DFT results

When ordered CuS₀.₅Te₀.₅ (P4̄m2) is calculated with DFT (PBEsol) (remark: without LO-TO splitting), the highest optical phonon frequency at Γ is 344 cm-1.